| compound | symmetry | case | method | remark | result |
|---|---|---|---|---|---|
| α-quartz SiO2 | P3221 | Mg on Si's site next to Sn on Si's site, charge -2 | r²SCAN | such values missed their lab check | initial-state O 1s BE shift vs. pristine bulk (one atom, 3.3 Å from defect center) -1.89 eV; initial-state Si 2p BE shift vs. pristine bulk (one atom, 3.4 Å from defect center) -2.37 eV; initial-state Si 2p BE shift vs. pristine bulk (one atom, 3.6 Å from defect center) -1.60 eV; initial-state Si 2p BE shift vs. pristine bulk (one atom, 3.7 Å from defect center) -2.42 eV; initial-state Si 2p BE shift vs. pristine bulk (one atom, 3.9 Å from defect center) -2.49 eV; initial-state Si 2p BE shift vs. pristine bulk (one atom, 4.1 Å from defect center) -1.50 eV |
| N on O's site in amorphous Ga-Zn oxide (Ga:Zn = 1:1) | - | at an O site originally bonded to Ga at 1.83 Å, Ga at 1.84 Å, Zn at 1.98 Å, Fermi level at the conduction band minimum, against ½N2 and ½O2 | HSE06 | a learned potential made the glass; not checked against measurements, and a related check on crystals missed; one site in one model | energy required to form the defect in charge state +1 7.12 eV; energy required to form the defect in charge state -1 3.13 eV |
| an isolated pair of neutral Kr and Ta atoms | - | lowest electronic state found, spin-unrestricted | scalar-relativistic MP2 | unlike r2SCAN's | N↑ − N↓ at 2.2 Å separation 3; N↑ − N↓ at 2.4 Å separation 3 |
| initially bare bixbyite In2O3(111), after replacing 5.1 O per nm² by S | - | cell area 1.78 nm² | r2SCAN+rVV10 | - | number of back bonds broken in the simulation cell 0.0 |
| SiH$_3$CH$_3$* on the Si-terminated RhSi(011) surface (MnP structure type, axes b < a < c) | - | - | rev-vdW-DF2 | this method missed its lab check | adsorption energy ΔE$_{ads}$ (exothermic negative) -0.50 eV; formation energy relative to CH$_4$(g), SiH$_4$(g) and H$_2$(g) -0.25 eV |
| [RuF5(H2O)]− in water | - | spin-1 octahedral complex | B3LYP-D4/C-PCM with no outer waters | - | highest normal-mode frequency (harmonic) 3777 cm⁻¹ |
| hydroxylated α-Al$_2$O$_3$(0001) slab bearing 15.3 bridge-bonded OH per nm² | - | etch step *Al + *OH + HCl(g) + H2O(g) → *Al-Cl + H2O(g) + H2O(g) (HCl turning OH into H2O, with H2O as the proton's relay), cell area 1.37 nm² | HSE06-D3(BJ)//r2SCAN+rVV10 | not checked against measurements; a barrierless path may exist; a higher saddle may lie on the way; a lower path may exist; the saddle covers only a later part of the step; the saddle covers only part of the step; the saddle may be that of another motion | reverse barrier from the adsorbed products 0.44 eV |
| one extra In atom in carbon-doped silicon oxide (SiCOH) with a 1:3 methyl-to-Si ratio | - | charge state q = 0, lowest-energy site per supercell, averaged over supercells | r²SCAN | this method missed its lab check; the glass is a bond-switching model | d$_{min}$(In–X), X = any neighbouring atom 2.92 Å |